DFT results

zinc blende AlAs, Be_Al-Vac_Al associate by DFT-HSE06 (remark: Be_Al–v_Al can rearrange into a lower defect; another spin is within 0.1 eV) -> spin magnetic moment in the -2 charge state 2 Bohr magnetons
ordered Hf0.5Zr0.5O2 (Pc), La_Hf-W_Hf associate, ordered alloy structure by DFT-HSE06 -> spin magnetic moment in the +2 charge state 1 Bohr magnetons, spin magnetic moment in the +1 charge state 0 Bohr magnetons, spin magnetic moment in the 0 charge state 1 Bohr magnetons, spin magnetic moment in the -1 charge state 2 Bohr magnetons, spin magnetic moment in the -2 charge state 3 Bohr magnetons
InGaZnO4 (P2/m), vacancy of Ga next to interstitial H, an ordered alloy by DFT-HSE06 -> spin magnetic moment in the -2 charge state 0 Bohr magnetons
low quartz (SiO2), Mg_Si-K_i associate by DFT-HSE06 -> spin magnetic moment in the 0 charge state 1 Bohr magnetons, spin magnetic moment in the -1 charge state 0 Bohr magnetons
hexagonal GaN, Zn_Ga-Vac_Ga associate by DFT-HSE06 (remark: Zn_Ga–v_Ga(-4) may not be converged; Zn_Ga–v_Ga can rearrange into a lower defect) -> spin magnetic moment in the -4 charge state 0 Bohr magnetons
baddeleyite-type HfO2, La_Hf-La_Hf associate by DFT-HSE06 -> spin magnetic moment in the -2 charge state 0 Bohr magnetons
m-ZrO2, N_O-H_i associate by DFT-HSE06 -> spin magnetic moment in the +2 charge state 0 Bohr magnetons, spin magnetic moment in the 0 charge state 0 Bohr magnetons, spin magnetic moment in the -2 charge state 0 Bohr magnetons
ZrSiO4 (I41/amd), Y on Zr's site next to interstitial H by DFT-HSE06 -> spin magnetic moment in the 0 charge state 0 Bohr magnetons, spin magnetic moment in the -2 charge state 0 Bohr magnetons
α-Al2O3 (R-3c), C_Al-O_i associate by DFT-HSE06 (remark: some electrons of C_Al–O_i(-5) may be the host's own; C_Al–O_i(-5) may not be converged) -> spin magnetic moment in the -5 charge state 0 Bohr magnetons
c-Si, Au_Si-Ga_Si associate by DFT-HSE06 -> spin magnetic moment in the +1 charge state 1 Bohr magnetons, spin magnetic moment in the -1 charge state 1 Bohr magnetons, spin magnetic moment in the -2 charge state 0 Bohr magnetons
zinc-blende SiGe (F-43m), P on Si's site next to a vacancy of Si, an ordered alloy by DFT-HSE06 (remark: P_Si–v_Si(+1) can rearrange into a lower defect; P_Si–v_Si can rearrange into a lower defect; another spin is within 0.1 eV) -> spin magnetic moment in the +1 charge state 0 Bohr magnetons
tetragonal SrTiO3 (I4/mcm), Nb on Ti's site by DFT-HSE06 (remark: sensitive to the host's soft mode; the perfect host can distort, which the reference lacks) -> spin magnetic moment in the +1 charge state 0 Bohr magnetons
monoclinic Ga2O3, Sn_Ga-Zn_Ga associate by DFT-HSE06 -> spin magnetic moment in the +2 charge state 2 Bohr magnetons, spin magnetic moment in the +1 charge state 1 Bohr magnetons, spin magnetic moment in the 0 charge state 0 Bohr magnetons
cubic CdTe, As_Te-Vac_Te associate by DFT-HSE06 (remark: the host may rearrange around As_Te–v_Te(-1)) -> spin magnetic moment in the -1 charge state 0 Bohr magnetons
rock salt MgO, N_O-Vac_Mg associate by DFT-HSE06 (remark: N_O–v_Mg(+5) may not be converged; N_O–v_Mg can rearrange into a lower defect) -> spin magnetic moment in the +5 charge state 0 Bohr magnetons
4H-SiC, Be_Si-O_i associate by DFT-HSE06 (remark: Be_Si–O_i can rearrange into a lower defect) -> spin magnetic moment in the 0 charge state 0 Bohr magnetons, spin magnetic moment in the -1 charge state 1 Bohr magnetons, spin magnetic moment in the -2 charge state 0 Bohr magnetons
BN (F-43m), C_B-Vac_B associate by DFT-HSE06 -> spin magnetic moment in the +1 charge state 3 Bohr magnetons, spin magnetic moment in the 0 charge state 2 Bohr magnetons, spin magnetic moment in the -1 charge state 1 Bohr magnetons, spin magnetic moment in the -2 charge state 0 Bohr magnetons
wurtzite AlN (P63mc), Si on Al's site by DFT-HSE06 -> spin magnetic moment in the +1 charge state 0 Bohr magnetons, spin magnetic moment in the -1 charge state 0 Bohr magnetons
β-Si3N4, C_Si-O_i associate by DFT-HSE06 (remark: some electrons of C_Si–O_i(-6) may be the host's own; C_Si–O_i(-6) may not be converged; C_Si–O_i can rearrange into a lower defect) -> spin magnetic moment in the -6 charge state 0 Bohr magnetons
ZB InP, Sn_In-Sn_In associate by DFT-HSE06 -> spin magnetic moment in the +2 charge state 0 Bohr magnetons
bixbyite In2O3 (Ia-3), Zn_In center by DFT-HSE06 (remark: the host may rearrange around Zn_In(+1)) -> spin magnetic moment in the +1 charge state 2 Bohr magnetons
C (Fd-3m), Be on C's site next to interstitial C by DFT-HSE06 (remark: Be_C–C_i(0) has rearranged away from the named sites) -> spin magnetic moment in the 0 charge state 0 Bohr magnetons
wurtzite ZnO (P63mc), Na_Zn-Li_i associate by DFT-HSE06 -> spin magnetic moment in the 0 charge state 0 Bohr magnetons
ZB GaAs, Ga_As-N_As associate by DFT-HSE06 -> spin magnetic moment in the +1 charge state 1 Bohr magnetons, spin magnetic moment in the -1 charge state 1 Bohr magnetons, spin magnetic moment in the -2 charge state 0 Bohr magnetons